1. TiNbRu2Co2 in No. 44, +2.25% (010) biaxial strain: PBEsol mean density of states in a window of roughly ±0.2 eV centred on E_F 1.261 states/eV per atom, strain energy per atom 16.48 meV per atom, avg. in-plane stress (+ = tension) 8.419 GPa